Simulation summary

At the r2SCAN+rVV10 level, the short-circuited Au/o-ZrO2/Au heterostructure (polar Pca2_1 phase, all layers (111)-oriented) (6 cation planes thick, fcc Au strained to fit the film, abrupt single-domain model, polarization counted from cubic fluorite, planes counted from the interface that the polarization points away from) (remark: not checked against measurements; the electrode is strained by up to 6.8%; an electrode reconstructed) shows a DOS at the Fermi level in cation layer 1 of 0.011 per eV per cation, a DOS at the Fermi level in cation layer 2 of 0.00068 per eV per cation, a DOS at the Fermi level in cation layer 3 of 3.9e-05 per eV per cation, a DOS at the Fermi level in cation layer 4 of 7.6e-05 per eV per cation, a DOS at the Fermi level in cation layer 5 of 0.0012 per eV per cation and a DOS at the Fermi level in cation layer 6 of 0.026 per eV per cation.
At the r2SCAN+rVV10 level, a shorted capacitor of wurtzite Al0.67Sc0.33N (0001) between Ti-ended TiN(111) electrodes (8 cation planes thick, ordered alloy with zigzag chains of the rarer cation, rock-salt TiN strained to fit the film, single domain, with Mg in place of all the outermost cations at its top interface, polarized away from the top interface, planes counted from the interface that the polarization points away from) (remark: not checked against measurements; the electrode is strained by up to 5.6%) shows a DOS at the Fermi level in cation layer 1 of 0.011 per eV per cation, a DOS at the Fermi level in cation layer 2 of 0.0012 per eV per cation, a DOS at the Fermi level in cation layer 3 of 0.00026 per eV per cation, a DOS at the Fermi level in cation layer 4 of 6.2e-05 per eV per cation, a DOS at the Fermi level in cation layer 5 of 0.00022 per eV per cation and a DOS at the Fermi level in cation layer 6 of 0.0011 per eV per cation.
At the r2SCAN+rVV10 level, a shorted capacitor of wurtzite AlN (0001) between IrAl(110) electrodes (8 cation planes thick, CsCl-type IrAl strained to fit the film, abrupt single-domain model, polarized from bottom to top, with one N vacancy in the outermost layer at the bottom interface, one per 83 Å², neutral cell, planes counted from the interface that the polarization points away from) (remark: not checked against measurements; the electrode is strained by up to 5.8%; an electrode reconstructed) shows a DOS at the Fermi level in cation layer 1 of 0.0055 per eV per cation, a DOS at the Fermi level in cation layer 2 of 0.00059 per eV per cation, a DOS at the Fermi level in cation layer 3 of 5.8e-05 per eV per cation, a DOS at the Fermi level in cation layer 4 of 1.1e-05 per eV per cation, a DOS at the Fermi level in cation layer 5 of 3.7e-05 per eV per cation and a DOS at the Fermi level in cation layer 6 of 0.00028 per eV per cation.
At the r2SCAN+rVV10 level, (001)-oriented polar orthorhombic ZrO2 (space group Pca2_1) between short-circuited titanium-terminated TiN(111) electrodes (8 cation planes thick, rock-salt TiN strained to fit the film, abrupt single-domain model, polarization counted from cubic fluorite, with 1/2 O removed for each outermost cation at its top interface, polarized away from the top interface, planes counted from the interface that the polarization points away from) (remark: not checked against measurements) shows a DOS at the Fermi level in cation layer 1 of 0.29 per eV per cation, a DOS at the Fermi level in cation layer 2 of 0.023 per eV per cation, a DOS at the Fermi level in cation layer 3 of 0.0032 per eV per cation, a DOS at the Fermi level in cation layer 4 of 0.00047 per eV per cation, a DOS at the Fermi level in cation layer 5 of 0.00097 per eV per cation and a DOS at the Fermi level in cation layer 6 of 0.010 per eV per cation.
At the r2SCAN+rVV10 level, a wurtzite AlN(0001) film sandwiched between two Pt(111) electrodes under short-circuit boundary conditions (8 cation planes thick, fcc Pt strained to fit the film, single domain, with 1/3 O added for each outermost cation at its top interface, polarized away from the top interface, planes counted from the interface that the polarization points away from) (remark: not checked against measurements; an electrode reconstructed; an interface reacted) shows a DOS at the Fermi level in cation layer 1 of 0.0029 per eV per cation, a DOS at the Fermi level in cation layer 2 of 0.00053 per eV per cation, a DOS at the Fermi level in cation layer 3 of 5.9e-05 per eV per cation, a DOS at the Fermi level in cation layer 4 of 1.2e-05 per eV per cation, a DOS at the Fermi level in cation layer 5 of 3.8e-05 per eV per cation and a DOS at the Fermi level in cation layer 6 of 0.00024 per eV per cation.